Q: What does r2SCAN+rVV10 give for FeC6N6H4 (P21/c, No. 14)?
A: The ΔE_f is 0.22 eV per atom.

Q: What does r2SCAN give for LiGd2IrO6 (P21/c, No. 14)?
A: The shortest Ir–O distance is 1.93 Å, the shortest Li–O distance is 2.03 Å and the shortest Gd–O distance is 2.27 Å.

Q: What does r2SCAN give for CaCoGa3 (I4mm, No. 107)?
A: The average QTAIM charge of Ca is 1.39 e, the average QTAIM charge of Co is -0.63 e and the average QTAIM charge of Ga is -0.25 e.

Q: What does r2SCAN give for La4RuIn2 (P21/m, No. 11)?
A: The ΔE_f is -0.47 eV per atom.

Q: What does r2SCAN give for CoNiAl2 (P4/mmm, No. 123)?
A: The EFG V_zz (Co) is 0.70 ×10²¹ V/m², the η of the EFG at Co is 0.00, the magnitude of e²qQ/h at the Co site is 7.15 MHz, the highest Co NQR frequency is 1.53 MHz, the EFG V_zz (Ni) is -0.61 ×10²¹ V/m² and the η of the EFG at Ni is 0.00.

Q: What does r2SCAN+rVV10 give for KHgI3 (Pna21, No. 33)?
A: The average volume of potassium atoms by Bader partitioning is 22.9 Å^3, the average volume of mercury atoms by Bader partitioning is 28.2 Å^3 and the average volume of iodine atoms by Bader partitioning is 50.4 Å^3.

Q: What does r2SCAN give for SrCa2LaAu4 (R-3m, No. 166)?
A: The electron occupation of the 5d subshell per lanthanum atom is 2.7, the occupied La 5d band center relative to the Fermi level is -2.38 eV, the electron occupation of the 4f subshell per lanthanum atom is 0.2, the occupied La 4f band center relative to the Fermi level is -2.67 eV, the electron occupation of the 5d subshell per gold atom is 9.8 and the occupied Au 5d band center relative to the Fermi level is -4.72 eV.

Q: What does r2SCAN + SOC give for C10H14B2Cl4MnN2O4 (P-1, No. 2)?
A: The MAE per unit volume is 0.0058 MJ/m³ and the E_MCA is 0.014 meV per magnetic atom.

Q: What does r2SCAN+rVV10 give for the 155Gd Mössbauer effect in GdErH2Br4 (P-6m2, No. 187)?
A: The isomer shift δ at the Gd site referred to a source embedded in SmPd3 is 0.59 mm/s, the e²qQ for Gd is 4.11 mm/s, the EFG V_zz (Gd) is 9.34 ×10²¹ V/m² and the η of the EFG at Gd is 0.00.

Task: estimate the r2SCAN+rVV10 result for PdPt3Se8 (R-3m).
Answer: ρλ along the worst axis 456 ×10⁻¹⁶ Ω m²

Q: What does r2SCAN+rVV10 give for pentahydrite (MgSO4·5H2O)?
A: The electron band mass is 0.53 m_0.

Task: estimate the r2SCAN result for Hf4SnGeN2 (P-6m2, No. 187).
Answer: atomic volume 15.9 Å3/atom

Q: What does r2SCAN+rVV10 give for Bi2SbS4Cl (C2/m, No. 12)?
A: The electron band mass is 0.17 m_0.

Q: What does r2SCAN give for Y4CS3 (Cmmm)?
A: The Drude plasma frequency is 3.62 eV, the rms electron group velocity at E_F is 6.16 ×10⁵ m/s, the interconnect figure of merit ρλ is 24.4 ×10⁻¹⁶ Ω m², the minimum plasma energy ħω_p is 3.56 eV, the largest principal plasma frequency is 3.68 eV and the resistivity–mean free path product along the best axis is 23.0 ×10⁻¹⁶ Ω m².

Task: estimate the r2SCAN+rVV10 result for Rb2CaCd2Te4 (C2/m, No. 12).
Answer: shortest Cd–Te distance 2.76 Å, shortest Ca–Te distance 3.16 Å and shortest Rb–Te distance 3.73 Å

Q: What does r2SCAN give for Ba2BiIrO6 (P-1, No. 2)?
A: The B/G ratio is 3.24, the longitudinal sound velocity is 4.81 km/s, the shear sound velocity is 2.25 km/s, the average speed of sound is 2.53 km/s, the characteristic Debye temperature Θ is 304 K and the minimum lattice thermal conductivity is 0.84 W/(m K).